DFT results

crystal  symmetry  case  theory  result
C₅H₅Br₂N  No. 29  under an applied pressure of 6 GPa  GW (G0W0@r²SCAN)  computed electronic band gap 4.20 eV
Ti₄VIn₃  No. 139  -  r2SCAN meta-GGA  density 6.812 g/cc; average distance from each atom to its closest neighbor 2.809 Å; lattice parameter a 4.580 Å; lattice parameter c 13.64 Å; average distance from the In site to its first coordination shell 3.019 Å
TaPt₂Ni  No. 139  +3% uniaxial deformation along [001]  r2SCAN meta-GGA  lattice parameter a 3.820 Å; lattice parameter c 8.034 Å; density 17.84 g/cc; average distance from each atom to its closest neighbor 2.701 Å; shortest Ni–X distance (X in the first shell) 2.701 Å; largest Ni–ligand distance in the first coordination shell 2.772 Å
carbon disulfide  No. 64  under an applied pressure of 1 GPa  G0W0+BSE  lowest direct exciton binding energy 2.120 eV; spectral position of the lowest-energy bright exciton 4.837 eV; n at 589 nm including e–h interaction 1.897